Q: What does PET-OMat-S (machine-learned potential) give for Ti6CN5 (space group P-6m2)?
A: The C$_{44}$ is 72.04 GPa and the Hill-averaged Poisson ratio is 0.271.

Q: What does PET-OMat-S (machine-learned potential) give for Al$_6$Ga$_2$Ru (space group No. 189)?
A: The C$_{44}$ is 36.53 GPa, the Hill-averaged Poisson ratio is 0.318, the longitudinal wave speed c$_L$ in a polycrystal is 5.407 km/s, the transverse wave speed c$_T$ in a polycrystalline solid is 2.792 km/s and the Debye characteristic temperature from elastic data is 366.9 K.